First-principles data

Q: What does ωB97M-V/SMD//B3LYP-D4 with no outer waters give for the aqueous conversion of [Fe(C4H4O6)(H2O)4]⁺ (octahedral, sextet, ligand bound by 1 alcohol O and 1 carboxyl O, protonated at alcohol O and carboxyl O) to [Fe(C4H4O6)(H2O)3]⁺ (octahedral, sextet, ligand bound by 1 alcohol OH and 2 carboxyl O, protonated at alcohol O and coordinated alcohol O) (balanced by liquid water; ligand, in any protonation state: L-tartrate) (remark: not checked against measurements)?
A: The standard Gibbs energy change (ΔG°, 25 °C) is 6.9 kJ mol⁻¹.

Task: estimate the r²SCAN-D4/SMD//B3LYP-D4 with no outer waters result for the aqueous conversion of [Co(C2H7O7P2)(H2O)4]⁺ (octahedral, quartet, ligand bound by 2 phosphoryl O, protonated at alcohol O and phosphoryl O ×3) to [Co(C2H7O7P2)(H2O)5]⁺ (octahedral, quartet, ligand bound by 1 phosphoryl O, protonated at alcohol O and phosphoryl O ×3) (balanced by liquid water; ligand, in any protonation state: 1-hydroxyethane-1,1-diphosphonate) (remark: not checked against measurements).
Answer: standard Gibbs energy change (ΔG°, 25 °C) 1.4 kJ mol⁻¹